First-principles data

orthorhombic Ba2Ni3N2 (No. 64), (010) face
functional: r²SCAN+rVV10
work function Φ: 2.3 eV

cubic RaPtSi (No. 198), (100) face
functional: DFT (r2SCAN)
work function Φ: 2.7 eV

hexagonal HfIrGa (No. 189)
functional: DFT (r2SCAN)
volume: 17 Å3/atom

MgPd5 (P4/mmm)
functional: DFT (r2SCAN)
volume: 15 Å3/atom